Simulation summary

C10H6Ga2F4N4 (C2/m) | HSE06+D3 | theoretical band gap: 4.96 eV
C6H6In2Cl2Se4 (P-1), at 1 GPa | CAM-B3LYP+SOC | theoretical smallest direct gap: 6.964 eV
ScPt5As (P4/mmm) | WC (remark: doubtful: it includes the strain energy of another functional's geometry) | energy of formation: -0.75 eV/atom
CsMg3ZnPAs2 (Pmm2), ε_biax = -1.5% in the (010) plane | GAM | mean electron mass: 0.23 m_e